Crystal, Symmetry, Theory, Net moment [μB per atom]
VSn2Se6, C2/m, rev-vdW-DF2, 0.08